{"compound": "tetragonal (P42/nmc) HfO2 co-doped with 6.25 at.% La and 6.25 at.% V (cation basis)", "system": "stress-free, one quasi-random Hf28La2V2O64 cell", "method": "r²SCAN+rVV10", "remark": "the tetragonal cell is distorted, and is tetragonal only on average; the cell is held, and may deform if free", "⟨Z*⟩ of La [e]": 4.31, "⟨Z*⟩ of Hf [e]": 5.29, "⟨Z*⟩ of V [e]": 4.85, "⟨Z*⟩ of O [e]": -2.60}
{"compound": "monoclinic Hf0.5Zr0.5O2 (P21/c) alloyed with La and Ta at 6.25% and 6.25% of the metal sites, respectively", "system": "clamped to the polar phase's (001) plane at +2% biaxial strain, in its own lowest orientation, one quasi-random Hf14Zr14La2Ta2O64 cell", "method": "r²SCAN+rVV10", "⟨Z*⟩ of La [e]": 4.32, "⟨Z*⟩ of Hf [e]": 5.21, "⟨Z*⟩ of Zr [e]": 5.27, "⟨Z*⟩ of Ta [e]": 6.30, "⟨Z*⟩ of O [e]": -2.63}